Simulation summary

formula & space group & theory & volume [Å³ per atom] \\
\hline
ordered Mg₀.₇Zn₀.₃ & P6₃mc & r²SCAN & 20.2 \\
intermetallic LaCo₃Zn₂ & P6/mmm & r²SCAN & 15.7 \\
Pr4Y11S22 & C2/m & r²SCAN & 24.1 \\
C₂H₆CdO₆ (cadmium formate dihydrate) & P2₁/c & r²SCAN+rVV10 & 10.3 \\